Task: estimate the transition-state theory on optB88-vdW//r²SCAN+rVV10 (no better than guessing on published processes) result for the initial uptake of MoCl5 with no inhibitor on bare Mo(110) versus β-Si3N4(0001) with 6.0 Cl and 6.0 NH per nm² (precursor gas at 10 Pa) (remark: r2SCAN+rVV10 missed its lab check on sticking probabilities; first steps on ideal surfaces, not a film's selectivity; this approach missed its lab check on selectivity; uptake on Mo(110) may be too high).
Answer: uptake rate ratio, Mo(110) versus chlorinated Si3N4 (log10), at 250 °C 17.5 and uptake rate ratio, Mo(110) versus chlorinated Si3N4 (log10), at 400 °C 14.7